Within r2SCAN+rVV10 with HSE06 band edges, substitutional Br on the Se site in CuAlP2Se6 in R3 (site 9b at 0.01 0.35 0.15) is found to have a spectral width of the emission at T = 300 K (h⁺ capture, initial q = -1) of 0.27 eV.
Substitutional Ni on the In site in calcium indium sulfide in Cccm was studied in r2SCAN with HSE06 band edges, where its FWHM at 300 K of the luminescence from electron capture by a centre of charge 0 equals 0.40 eV.
Within r2SCAN+rVV10 with HSE06 band edges, substitutional F on the S site in orthorhombic germanium monosulfide is found to have a spectral width of the emission at T = 300 K (h⁺ capture, initial q = -1) of 0.35 eV.
Substitutional N on the S site in Rb3Pr3P4S16 in P-1 (site 2i at 0.45 0.1 0.38) was studied in r2SCAN+rVV10 with HSE06 band edges (remark: further charges may be stable), where its FWHM at 300 K of the luminescence from electron capture by a centre of charge 0 equals 0.56 eV.
Substitutional Mn on the Ga site in gallium(III) nitride was studied in r2SCAN with HSE06 band edges, where its FWHM at 300 K of the luminescence from electron capture by a centre of charge +1 equals 0.55 eV.
Substitutional C on the P site in BaP3 in C2/m (site 4i at 0.41 0 0.02) was studied in r2SCAN+rVV10 with HSE06 band edges, where its spectral width of the emission at T = 300 K (h⁺ capture, initial q = -1) equals 0.32 eV.
Within r2SCAN with HSE06 band edges, substitutional vanadium on the Sn site in tetragonal strontium stannate in I4/mcm is found to have a spectral width of the emission at T = 300 K (h⁺ capture, initial q = 0) of 0.63 eV.
Within r2SCAN with HSE06 band edges, interstitial Al in YAM (yttrium aluminum monoclinic) (remark: further charges may be stable) is found to have a spectral width of the emission at T = 300 K (h⁺ capture, initial q = +1) of 0.76 eV.
Substitutional Al on the Sn site in TiSn3O8 in Immm (site 2b at 0 0.5 0.5) was studied in DFT-HSE06, where its FWHM at 300 K of the luminescence from electron capture by a centre of charge 0 equals 0.74 eV.
O vacancy in K2TiO3 in Cmcm (site 8e at 0.37 0 0) was studied in r2SCAN with HSE06 band edges (remark: further charges may be stable), where its spectral width of the emission at T = 300 K (h⁺ capture, initial q = +1) equals 0.71 eV.
Within r2SCAN+rVV10 with HSE06 band edges, the Ru interstitial in 2H-tungsten disulphide is found to have a spectral width of the emission at T = 300 K (h⁺ capture, initial q = -1) of 0.20 eV.
N on O's site in AlVO4 in P-1 (site 2i at 0.16 0.37 0.67) was studied in r2SCAN with HSE06 band edges (remark: further charges may be stable), where its FWHM at 300 K of the luminescence from electron capture by a centre of charge 0 equals 0.70 eV.
A vanadium antisite on the Ga site in gallium vanadate in Cmcm was studied in r2SCAN with HSE06 band edges, where its spectral width of the emission at T = 300 K (h⁺ capture, initial q = 0) equals 0.56 eV.
Substitutional Mg on the Na site in Na5Hf2F13 in C2/m (site 4i at 0.16 0 0.43) was studied in r2SCAN with HSE06 band edges (remark: further charges may be stable), where its spectral width of the emission at T = 300 K (h⁺ capture, initial q = 0) equals 0.77 eV.
Within r2SCAN with HSE06 band edges, an O monovacancy in Na2HgO2 in I4/mmm (remark: further charges may be stable) is found to have a FWHM at 300 K of the luminescence from electron capture by a centre of charge +1 of 0.42 eV.
A Nb antisite on the Y site in M-yttrium niobate was studied in r2SCAN with HSE06 band edges (remark: further charges may be stable), where its spectral width of the emission at T = 300 K (h⁺ capture, initial q = +1) equals 0.62 eV.
Within r2SCAN with HSE06 band edges, Li on Sr's site in BaSr2MgSi2O8 in P-3m1 (remark: further charges may be stable) is found to have a FWHM at 300 K of the luminescence from electron capture by a centre of charge 0 of 0.73 eV.
Within r2SCAN with HSE06 band edges, interstitial F in CaSnF6 in R-3 is found to have a FWHM at 300 K of the luminescence from electron capture by a centre of charge 0 of 0.99 eV.
Substitutional Al on the Hf site in Sr4Hf3SnO12 in P-1 (site 1a at 0 0 0) was studied in r2SCAN with HSE06 band edges (remark: further charges may be stable), where its FWHM at 300 K of the luminescence from electron capture by a centre of charge 0 equals 0.67 eV.
Within r2SCAN+rVV10 with HSE06 band edges, substitutional Sb on the Ge site in stannite Cu2CdGeTe4 is found to have a spectral width of the emission at T = 300 K (h⁺ capture, initial q = 0) of 0.18 eV.
Substitutional N on the O site in GaAl7O12 in R-3 (site 18f at 0.0 0.16 0.25) was studied in DFT-HSE06, where its FWHM at 300 K of the luminescence from electron capture by a centre of charge 0 equals 0.87 eV.
Substitutional Ti on the Al site in Y3Al5O12 garnet (site 16a at 0 0 0) was studied in DFT-HSE06, where its spectral width of the emission at T = 300 K (h⁺ capture, initial q = 0) equals 0.75 eV.
Within DFT-HSE06, interstitial N in Ga7BN8 in Cm (remark: further charges may be stable) is found to have a FWHM at 300 K of the luminescence from electron capture by a centre of charge +1 of 0.71 eV.
Within r2SCAN with HSE06 band edges, a Pb antisite on the Zr site in PZT 20/80 in Cmm2 is found to have a spectral width of the emission at T = 300 K (h⁺ capture, initial q = -2) of 0.60 eV.